VMn2 (No. 139); BEEF-vdW; bulk modulus B: 248 GPa
Y2Cl2I3Br (No. 1); PBE0-1/3; calculated minimum direct band gap: 5.447 eV
Ba2Zn4Bi3P (No. 21), +3% biaxial strain in the (001) plane; PBEsol; frequency of the lowest Γ-point optical mode (negative values denote imaginary frequencies): 29.09 cm^-1
Sr2SBr2 (No. 166); HSE06+D3 (remark: without LO-TO splitting); highest optical phonon frequency at Γ: 232 cm^-1
YSc3S4 (Pm-3m); r2SCAN; N(E) within ~0.4 eV of EF: 0.524 states/eV per atom; arithmetic mean of the Voigt and Reuss shear moduli: 55.90 GPa; E_VRH: 142.1 GPa; highest Γ-point phonon frequency of the simulation cell: 361.2 cm^-1; alloy formation enthalpy from the Fm-3m parent compounds ScS and YS: 31.06 meV/atom; Poisson's ratio (Voigt–Reuss–Hill average): 0.271
SnSeTe (No. 186), on the lattice of TiSeTe; optB88-vdW; N(E) within ~0.2 eV of EF: 0.568 states/eV per atom
ScAuAg (No. 107), +2% uniaxial strain along [110], other dimensions held; OFR2; N(E) within ~0.2 eV of EF: 0.370 states/eV per atom; average vF: 5.483 10⁵ m/s; elastic strain energy: 4.599 meV/atom; uniaxial stress (tension positive): 4.122 GPa
Ta4NbVN6 (No. 174); MACE-MPA-0 (machine-learned potential); arithmetic mean of the Voigt and Reuss shear moduli: 85.17 GPa; E_VRH: 228.8 GPa; C11: 371.0 GPa; C12: 231.6 GPa; C13: 145.5 GPa; C33: 408.8 GPa
Mg2Cd3S5 (No. 166), +2% biaxial strain in the (10-10) plane; r2SCAN; unit cell dimension a: 3.769 Å; length of lattice vector c: 47.41 Å; density: 4.588 g cm⁻³; mean nearest-neighbour distance: 2.654 Å; smallest first-neighbour distance of magnesium: 2.619 Å; d_max from Mg to its first coordination shell: 2.673 Å
CaAg5Mg (No. 119); PBEsol; C33: 141.6 GPa; C44: 19.60 GPa; Poisson's ratio (Voigt–Reuss–Hill average): 0.350; aggregate compressional wave velocity VP: 3.870 km s⁻¹; isotropic aggregate VS: 1.860 km s⁻¹; Debye temperature from elastic constants: 232.6 K
Mo6AlGe (No. 200); r2SCAN+SOC; E_form: -0.22 eV per atom
Ca4YScS6 (C2/m); MACE-MPA-0 (machine-learned potential); E_form: -2.04 eV per atom
CdI2-type palladium ditelluride; r2SCAN+rVV10; unit cell dimension a: 4.051 Å; length of lattice vector c: 5.172 Å; density: 8.171 g cm⁻³; mean nearest-neighbour distance: 2.712 Å; vs measured: a = 4.037, c = 5.132 Å (merenskyite), density = 8.3 g/cm³ (Cd(OH)2 (C6) type, single crystal, X-ray density)
Ag (Fm-3m), -1% uniaxial strain along [110]; HSE06; N(E) within ~0.2 eV of EF: 0.232 states/eV per atom; average vF: 16.24 10⁵ m/s
Ca2C3 (C2/m); r2SCAN+rVV10; atomic volume: 14.4 Å^3/atom
Ge2Sn (No. 119); r2SCAN (remark: without LO-TO splitting); highest optical phonon frequency at Γ: 258 cm^-1